First-principles data

At the LAK with a full core hole on r2SCAN geometries level, an O atom (neighbours Ga at 1.83 Å (which has 4 O), Ga at 1.92 Å (5 O), In at 2.12 Å (6 O); 3.65 Å from the defect) at an O vacancy (charge 0; the missing O was bonded to 1 In and 2 Ga; nearest metals In at 1.2 Å, Ga at 1.6 Å, Ga at 3.2 Å, Ga at 3.3 Å and Ga at 3.4 Å) in In-Ga-Zn oxide (amorphous, 1:4:1 metal atomic ratio) (1 eV broadening, energy scale calibrated to ZnO's measured peak) (remark: not checked against measurements; a learned potential made the glass; includes a lasting rearrangement of the glass) shows an oxygen K-edge photoabsorption cross section at peak 1 of 2 of 0.91 Mb and an O K-edge XAS intensity at the top of peak 2 of 2 (as a cross section) of 0.77 Mb.
According to LAK with a full core hole on r2SCAN geometries, an O atom (neighbours Ga at 1.85 Å (which has 4 O), Zn at 2.07 Å (5 O), Zn at 2.09 Å (4 O), Zn at 2.31 Å (5 O)) in amorphous Ga-Zn oxide (Ga:Zn = 1:2) (defect-free, quenched sample 3, 1 eV broadening, energy scale calibrated to ZnO's measured peak) (remark: not checked against measurements; a learned potential made the glass) has an oxygen K-edge photoabsorption cross section at peak 1 of 3 of 1.01 Mb, an O K-edge XAS intensity at the top of peak 2 of 3 (as a cross section) of 0.89 Mb and an O K-edge absorption cross section at the 3rd of 3 peaks of 0.57 Mb.
According to LAK with a full core hole on r2SCAN geometries, an O atom (neighbours Ga at 1.84 Å (which has 4 O), In at 2.07 Å (5 O), In at 2.24 Å (6 O)) in amorphous indium gallium oxide with an atomic In:Ga ratio of 1:1 (defect-free, quenched sample 6, 1 eV broadening, energy scale calibrated to ZnO's measured peak) (remark: not checked against measurements; a learned potential made the glass) has an oxygen K-edge photoabsorption cross section at peak 1 of 4 of 1.04 Mb, an O K-edge XAS intensity at the top of peak 2 of 4 (as a cross section) of 0.94 Mb, an O K-edge absorption cross section at the 3rd of 4 peaks of 0.85 Mb and a peak absorption cross section σ$_{peak}$ at the oxygen K edge (4th peak out of 4) of 0.39 Mb.
According to r2SCAN with half a core hole, an O atom (neighbours Ga at 2.00 Å (which has 5 O), In at 2.11 Å (6 O), In at 2.16 Å (6 O), In at 2.21 Å (5 O)) in amorphous indium gallium oxide with an atomic In:Ga ratio of 2:1 (defect-free, quenched sample 7, 1 eV broadening, energy scale calibrated to ZnO's measured peak) (remark: not checked against measurements; a learned potential made the glass) has an oxygen K-edge photoabsorption cross section at peak 1 of 3 of 0.97 Mb, an O K-edge XAS intensity at the top of peak 2 of 3 (as a cross section) of 0.80 Mb and an O K-edge absorption cross section at the 3rd of 3 peaks of 1.02 Mb.
At the LAK with a full core hole on r2SCAN geometries level, an O atom (neighbours In at 2.07 Å (which has 5 O), In at 2.13 Å (6 O), In at 2.14 Å (6 O), In at 2.30 Å (6 O)) in amorphous In-Ga-Zn oxide (In:Ga:Zn = 2:3:1) (defect-free, quenched sample 4, 1 eV broadening, energy scale calibrated to ZnO's measured peak) (remark: not checked against measurements; a learned potential made the glass) shows an oxygen K-edge photoabsorption cross section at peak 1 of 4 of 1.31 Mb, an O K-edge XAS intensity at the top of peak 2 of 4 (as a cross section) of 0.72 Mb, an O K-edge absorption cross section at the 3rd of 4 peaks of 0.67 Mb and a peak absorption cross section σ$_{peak}$ at the oxygen K edge (4th peak out of 4) of 0.49 Mb.
According to r2SCAN with a full core hole, an O atom (neighbours Ga at 1.94 Å (which has 5 O), In at 2.06 Å (5 O), In at 2.11 Å (6 O)) in In-Ga-Zn oxide (amorphous, 10:1:1 metal atomic ratio) (defect-free, quenched sample 4, rearranged to a lower form, 1 eV broadening, energy scale calibrated to ZnO's measured peak) (remark: not checked against measurements; a learned potential made the glass) has an oxygen K-edge photoabsorption cross section at peak 1 of 2 of 1.01 Mb and an O K-edge XAS intensity at the top of peak 2 of 2 (as a cross section) of 0.70 Mb.
At the r2SCAN with half a core hole level, an O atom (neighbours Zn at 1.96 Å (which has 4 O), Zn at 2.01 Å (4 O), Zn at 2.02 Å (4 O), In at 2.13 Å (5 O)) in amorphous indium zinc oxide with an atomic In:Zn ratio of 1:2 (defect-free, quenched sample 6, 1 eV broadening, energy scale calibrated to ZnO's measured peak) (remark: not checked against measurements; a learned potential made the glass) shows an oxygen K-edge photoabsorption cross section at peak 1 of 2 of 1.14 Mb and an O K-edge XAS intensity at the top of peak 2 of 2 (as a cross section) of 0.92 Mb.
At the r2SCAN with half a core hole level, an O atom (neighbours In at 2.11 Å (which has 6 O), In at 2.14 Å (6 O), In at 2.18 Å (6 O), In at 2.43 Å (7 O), Zn at 2.49 Å (5 O)) in In-Ga-Zn oxide (amorphous, 3:1:2 metal atomic ratio) (defect-free, quenched sample 6, 1 eV broadening, energy scale calibrated to ZnO's measured peak) (remark: not checked against measurements; a learned potential made the glass) shows an oxygen K-edge photoabsorption cross section at peak 1 of 2 of 1.04 Mb and an O K-edge XAS intensity at the top of peak 2 of 2 (as a cross section) of 1.08 Mb.
According to r2SCAN with a full core hole, an O atom (of a hydroxyl; neighbours Ga at 1.87 Å (which has 5 O), In at 2.19 Å (5 O); H at 0.978 Å; 0.98 Å from the defect) at interstitial H (charge +1; as a hydroxyl; nearest metals Ga at 2.4 Å, Ga at 2.5 Å, In at 2.7 Å, Ga at 2.8 Å and Ga at 3.0 Å) in amorphous indium gallium oxide with an atomic In:Ga ratio of 1:5 (1 eV broadening, energy scale calibrated to ZnO's measured peak) (remark: not checked against measurements; a learned potential made the glass) has an oxygen K-edge photoabsorption cross section at peak 1 of 2 of 1.27 Mb and an O K-edge XAS intensity at the top of peak 2 of 2 (as a cross section) of 1.49 Mb.
According to r2SCAN with a full core hole, an O atom (neighbours In at 2.05 Å (which has 5 O), In at 2.08 Å (6 O), In at 2.12 Å (6 O); 3.73 Å from the defect) at an O vacancy (charge 0; the missing O was bonded to 2 In and 1 Ga; nearest metals Ga at 1.1 Å, In at 2.0 Å, In at 3.0 Å, Zn at 3.2 Å and In at 3.6 Å) in a-InGaZnO$_{4}$ cooled at a rate of 270 × 10¹² K/s (1 eV broadening, energy scale calibrated to ZnO's measured peak) (remark: not checked against measurements; a learned potential made the glass; includes a lasting rearrangement of the glass) has an oxygen K-edge photoabsorption cross section at peak 1 of 5 of 1.01 Mb, an O K-edge XAS intensity at the top of peak 2 of 5 (as a cross section) of 0.64 Mb, an O K-edge absorption cross section at the 3rd of 5 peaks of 0.79 Mb, a peak absorption cross section σ$_{peak}$ at the oxygen K edge (4th peak out of 5) of 0.71 Mb and a peak absorption cross section σ$_{peak}$ at the oxygen K edge (5th peak out of 5) of 0.38 Mb.
According to r2SCAN with a full core hole, an O atom (neighbours Ga at 1.94 Å (which has 4 O), Ga at 1.96 Å (4 O), Ga at 1.99 Å (4 O)) in amorphous gallium zinc oxide with an atomic Ga:Zn ratio of 2:1 (defect-free, quenched sample 3, 1 eV broadening, energy scale calibrated to ZnO's measured peak) (remark: not checked against measurements; a learned potential made the glass) has an oxygen K-edge photoabsorption cross section at peak 1 of 2 of 1.63 Mb and an O K-edge XAS intensity at the top of peak 2 of 2 (as a cross section) of 0.84 Mb.
At the r2SCAN with half a core hole level, an O atom (neighbours In at 2.11 Å (which has 6 O), In at 2.12 Å (6 O), In at 2.14 Å (6 O), In at 2.34 Å (6 O)) in amorphous indium gallium oxide with an atomic In:Ga ratio of 3:1 (defect-free, quenched sample 3, 1 eV broadening, energy scale calibrated to ZnO's measured peak) (remark: not checked against measurements; a learned potential made the glass) shows an oxygen K-edge photoabsorption cross section at peak 1 of 3 of 1.03 Mb, an O K-edge XAS intensity at the top of peak 2 of 3 (as a cross section) of 0.81 Mb and an O K-edge absorption cross section at the 3rd of 3 peaks of 1.13 Mb.
At the LAK with a full core hole on r2SCAN geometries level, an O atom (of a hydroxyl; neighbours Zn at 1.94 Å (which has 4 O), Zn at 2.08 Å (4 O), Zn at 2.20 Å (4 O); H at 0.968 Å; 0.97 Å from the defect) at interstitial H (charge +1; as a hydroxyl; nearest metals Zn at 2.3 Å, Zn at 2.4 Å, Zn at 2.4 Å, Zn at 2.6 Å and Ga at 3.6 Å) in amorphous gallium zinc oxide with an atomic Ga:Zn ratio of 1:1 (1 eV broadening, energy scale calibrated to ZnO's measured peak) (remark: not checked against measurements; a learned potential made the glass) shows an oxygen K-edge photoabsorption cross section at peak 1 of 2 of 1.41 Mb and an O K-edge XAS intensity at the top of peak 2 of 2 (as a cross section) of 0.56 Mb.
At the LAK with a full core hole on r2SCAN geometries level, an O atom (neighbours In at 2.06 Å (which has 5 O), In at 2.07 Å (5 O), In at 2.07 Å (6 O); 2.51 Å from the defect) at an O vacancy (charge 0; the missing O was bonded to 4 In; nearest metals In at 1.9 Å, In at 2.0 Å, In at 2.4 Å, In at 2.5 Å and In at 3.6 Å) in amorphous In2O3 (1 eV broadening, energy scale calibrated to ZnO's measured peak) (remark: not checked against measurements; a learned potential made the glass; it may ionize in a larger cell) shows an oxygen K-edge photoabsorption cross section at peak 1 of 4 of 0.82 Mb, an O K-edge XAS intensity at the top of peak 2 of 4 (as a cross section) of 0.72 Mb, an O K-edge absorption cross section at the 3rd of 4 peaks of 0.69 Mb and a peak absorption cross section σ$_{peak}$ at the oxygen K edge (4th peak out of 4) of 0.33 Mb.
According to r2SCAN with half a core hole, an O atom (neighbours Ga at 1.82 Å (which has 4 O), In at 2.06 Å (5 O), In at 2.12 Å (6 O)) in amorphous indium gallium oxide with an atomic In:Ga ratio of 1:2 (defect-free, quenched sample 6, 1 eV broadening, energy scale calibrated to ZnO's measured peak) (remark: not checked against measurements; a learned potential made the glass) has an oxygen K-edge photoabsorption cross section at peak 1 of 2 of 1.03 Mb and an O K-edge XAS intensity at the top of peak 2 of 2 (as a cross section) of 1.08 Mb.
At the r2SCAN with a full core hole level, an O atom (of a hydroxyl; neighbours In at 2.21 Å (which has 6 O), In at 2.25 Å (6 O), In at 2.30 Å (6 O); H at 1.018 Å; 1.02 Å from the defect) at interstitial H (charge +1; as a hydroxyl; nearest metals In at 2.5 Å, In at 2.6 Å, In at 2.6 Å, In at 2.7 Å and Ga at 2.8 Å) in In-Ga-Zn oxide (amorphous, 4:1:1 metal atomic ratio) (1 eV broadening, energy scale calibrated to ZnO's measured peak) (remark: not checked against measurements; a learned potential made the glass) shows an oxygen K-edge photoabsorption cross section at peak 1 of 2 of 0.90 Mb and an O K-edge XAS intensity at the top of peak 2 of 2 (as a cross section) of 1.29 Mb.
At the r2SCAN with half a core hole level, an O atom (neighbours In at 2.12 Å (which has 5 O), In at 2.13 Å (5 O), In at 2.18 Å (5 O)) in amorphous In-Zn oxide (In:Zn = 2:1) (defect-free, quenched sample 5, 1 eV broadening, energy scale calibrated to ZnO's measured peak) (remark: not checked against measurements; a learned potential made the glass) shows an oxygen K-edge photoabsorption cross section at peak 1 of 2 of 1.05 Mb and an O K-edge XAS intensity at the top of peak 2 of 2 (as a cross section) of 1.13 Mb.
At the r2SCAN with half a core hole level, an O atom (neighbours Ga at 1.88 Å (which has 5 O), Zn at 2.04 Å (4 O), In at 2.18 Å (4 O), In at 2.25 Å (6 O); 2.43 Å from the defect) at an O vacancy (charge +2; the missing O was bonded to 2 In and 1 Zn; nearest metals In at 1.7 Å, In at 2.4 Å, Zn at 2.8 Å, Ga at 3.1 Å and Zn at 3.5 Å) in amorphous In-Ga-Zn oxide (In:Ga:Zn = 2:1:2) (1 eV broadening, energy scale calibrated to ZnO's measured peak) (remark: not checked against measurements; a learned potential made the glass) shows an oxygen K-edge photoabsorption cross section at peak 1 of 2 of 1.18 Mb and an O K-edge XAS intensity at the top of peak 2 of 2 (as a cross section) of 1.38 Mb.
At the r2SCAN with a full core hole level, an O atom (neighbours In at 2.07 Å (which has 5 O), In at 2.10 Å (6 O), In at 2.10 Å (5 O)) in amorphous In-Ga-Zn oxide (In:Ga:Zn = 3:1:1) (defect-free, quenched sample 5, 1 eV broadening, energy scale calibrated to ZnO's measured peak) (remark: not checked against measurements; a learned potential made the glass) shows an oxygen K-edge photoabsorption cross section at peak 1 of 5 of 0.72 Mb, an O K-edge XAS intensity at the top of peak 2 of 5 (as a cross section) of 0.74 Mb, an O K-edge absorption cross section at the 3rd of 5 peaks of 0.71 Mb, a peak absorption cross section σ$_{peak}$ at the oxygen K edge (4th peak out of 5) of 0.41 Mb and a peak absorption cross section σ$_{peak}$ at the oxygen K edge (5th peak out of 5) of 0.39 Mb.
According to r2SCAN with half a core hole, an O atom (neighbours Zn at 1.96 Å (which has 4 O), Zn at 1.97 Å (4 O), Zn at 2.02 Å (5 O), In at 2.14 Å (6 O)) in amorphous In-Zn oxide (In:Zn = 1:5) (defect-free, quenched sample 5, 1 eV broadening, energy scale calibrated to ZnO's measured peak) (remark: not checked against measurements; a learned potential made the glass) has an oxygen K-edge photoabsorption cross section at peak 1 of 3 of 0.97 Mb, an O K-edge XAS intensity at the top of peak 2 of 3 (as a cross section) of 1.17 Mb and an O K-edge absorption cross section at the 3rd of 3 peaks of 0.47 Mb.
According to LAK with a full core hole on r2SCAN geometries, an O atom (neighbours Ga at 1.90 Å (which has 5 O), Ga at 1.92 Å (4 O), Zn at 2.08 Å (4 O), Zn at 2.31 Å (4 O)) in In-Ga-Zn oxide (amorphous, 1:2:1 metal atomic ratio) (defect-free, quenched sample 8, rearranged to a lower form, 1 eV broadening, energy scale calibrated to ZnO's measured peak) (remark: not checked against measurements; a learned potential made the glass) has an oxygen K-edge photoabsorption cross section at peak 1 of 2 of 1.19 Mb and an O K-edge XAS intensity at the top of peak 2 of 2 (as a cross section) of 1.10 Mb.
According to LAK with a full core hole on r2SCAN geometries, an O atom (neighbours Ga at 1.85 Å (which has 4 O), In at 2.21 Å (5 O), In at 2.28 Å (6 O), In at 2.32 Å (6 O)) in In-Ga-Zn oxide (amorphous, 3:2:1 metal atomic ratio) (defect-free, quenched sample 2, 1 eV broadening, energy scale calibrated to ZnO's measured peak) (remark: not checked against measurements; a learned potential made the glass) has an oxygen K-edge photoabsorption cross section at peak 1 of 3 of 1.09 Mb, an O K-edge XAS intensity at the top of peak 2 of 3 (as a cross section) of 1.12 Mb and an O K-edge absorption cross section at the 3rd of 3 peaks of 0.67 Mb.
According to r2SCAN with half a core hole, an O atom (neighbours Ga at 1.94 Å (which has 5 O), Zn at 2.04 Å (4 O), Zn at 2.13 Å (4 O), In at 2.16 Å (4 O); 2.65 Å from the defect) at an O vacancy (charge 0; the missing O was bonded to 3 In and 1 Zn; nearest metals In at 1.8 Å, In at 2.0 Å, Zn at 2.1 Å, In at 2.6 Å and Ga at 3.3 Å) in amorphous In-Ga-Zn oxide (In:Ga:Zn = 2:1:1) (1 eV broadening, energy scale calibrated to ZnO's measured peak) (remark: not checked against measurements; a learned potential made the glass) has an oxygen K-edge photoabsorption cross section at peak 1 of 4 of 1.12 Mb, an O K-edge XAS intensity at the top of peak 2 of 4 (as a cross section) of 0.92 Mb, an O K-edge absorption cross section at the 3rd of 4 peaks of 0.51 Mb and a peak absorption cross section σ$_{peak}$ at the oxygen K edge (4th peak out of 4) of 0.69 Mb.
According to r2SCAN with half a core hole, an O atom (neighbours Ga at 1.82 Å (which has 4 O), Ga at 1.85 Å (4 O), Zn at 2.08 Å (4 O)) in amorphous gallium zinc oxide with an atomic Ga:Zn ratio of 5:1 (defect-free, quenched sample 7, 1 eV broadening, energy scale calibrated to ZnO's measured peak) (remark: not checked against measurements; a learned potential made the glass) has an oxygen K-edge photoabsorption cross section at peak 1 of 2 of 1.40 Mb and an O K-edge XAS intensity at the top of peak 2 of 2 (as a cross section) of 0.43 Mb.